Calculated properties

crystal & case & method & remark & (+2/0) charge transition level above the VBM of amorphous Si3N4 [eV] \\
\hline
an O vacancy near the interface of SiO2 on Si3N4 & 0.4 Å into the amorphous Si3N4 from interface 2, at a site bonded to 2 Si & TASK & one site in one model; the glass itself may hold the carrier; the same calculation in HSE06 missed its lab check & 0.00 \\